Compound; Symmetry; Theory; States at the Fermi level [per eV per atom]
Ca₃Mg₃In₈; Immm, No. 71; r2SCAN; 0.31
Sr3Au9Ge2; Pnnm; r2SCAN; 0.38
Mg₈PdBi₂; C2/m, No. 12; r2SCAN; 0.26
CeAuCd; P-62m; r2SCAN; 0.85
LaAg; Cmcm, No. 63; r2SCAN; 0.90
Sr₂InN; Cmcm, No. 63; r²SCAN+rVV10; 0.37
Y2Zr3Zn2; R3m; r2SCAN; 0.31
HfAuZn; P6₃/mmc, No. 194; r2SCAN; 0.51